Simulation summary

Crystal; Space group; Theory; Cell volume per atom [Å³/atom]
titanium orthosilicate (TiSiO4); I41md; HISS; 9
Sc2Ni3Rh3B4; Cmmm; DFT (PBEsol); 11
InAl4As4Sb; R3m; r2SCAN meta-GGA; 25
Ti4Al3; P6/mmm; DFT-LDA; 15